Calculated properties

When a Pb_Ga center (site 2 of 3) in Mg₂NiGa₈ (No. 65) (1-in-24 replacement) is calculated with r2SCAN+SOC, the density of states N(E) averaged over approximately E_F ± 0.4 eV is 0.349 states/eV per atom.
We ran r²SCAN on a neutral V_Rh center (6-fold site) in MnRh₅Se₈ (No. 119) (28-site supercell) and found that its density of states N(E) averaged over approximately E_F ± 0.4 eV is 0.473 states/eV per atom, its spin polarization near the Fermi level is 10.91 %, its cell spin magnetic moment is 6.469 μ_B and its highest spin moment of any atom is 3.859 μ_B.
When Pt₄ZnAu₃ (No. 42) is calculated with GGA-PBEsol, the density of states N(E) averaged over approximately E_F ± 0.4 eV is 0.757 states/eV per atom, the Hill-averaged shear modulus G_H is 44.31 GPa, the aggregate Young's modulus Y (VRH) is 124.4 GPa, the maximum phonon frequency at Γ (simulation cell) is 181.4 1/cm, the ΔH_mix relative to PtZn (Pmmn) and PtAu (Pmmn) is -16.84 meV atom⁻¹ and the Poisson's ratio from the Hill-averaged bulk and shear moduli is 0.404.
We ran HSE06+D3(BJ) on a neutral Fᵢ center in Pt₃TeS₃Se₂ (No. 156) (36-site supercell) and found that its density of states N(E) averaged over approximately E_F ± 0.4 eV is 0.101 states/eV per atom.
We ran GFN1-xTB (tight binding) on B substituting for C (site 3 of 7) in SiC (Cm) (14.3% B) and found that its density of states N(E) averaged over approximately E_F ± 0.4 eV is 0.222 states/eV per atom.
We ran GGA-PBEsol on ScCu₄Al (No. 216) and found that its density of states N(E) averaged over approximately E_F ± 0.4 eV is 0.280 states/eV per atom.
When vanadium at the palladium position in L10 MnPd (No. 123) (1-in-16 replacement) is calculated with GGA-PBEsol (remark: doubtful: it relaxed to a cell whose proportions differ from the given one's by over 8%), the density of states N(E) averaged over approximately E_F ± 0.4 eV is 0.713 states/eV per atom, the spin polarization near the Fermi level is 9.10 %, the cell spin magnetic moment is 2.776 μ_B and the highest spin moment of any atom is 3.651 μ_B.
We ran r2SCAN-L on a neutral V_O center (site 4 of 4) in Ba₃Fe₂SnO₉ (No. 123) (30-site supercell) and found that its density of states N(E) averaged over approximately E_F ± 0.4 eV is 0.146 states/eV per atom, its spin polarization near the Fermi level is -43.29 %, its cell spin magnetic moment is 17.17 μ_B and its highest spin moment of any atom is 3.639 μ_B.
We ran rev-vdW-DF2 on a Cu_Rh center in A15 Cr₃Rh (No. 223) (1-in-8 replacement) and found that its density of states N(E) averaged over approximately E_F ± 0.4 eV is 1.385 states/eV per atom.
When a neutral Vac_V center in HfTa₄VC₄ (No. 166) (40-site supercell) is calculated with r²SCAN, the density of states N(E) averaged over approximately E_F ± 0.4 eV is 0.300 states/eV per atom.
We ran BLYP on Ni₂Au₃CuSn₆ (No. 164) and found that its density of states N(E) averaged over approximately E_F ± 0.4 eV is 0.408 states/eV per atom.
We ran SG4 on Ta₄Mo₃Ir (No. 47) and found that its density of states N(E) averaged over approximately E_F ± 0.4 eV is 0.545 states/eV per atom.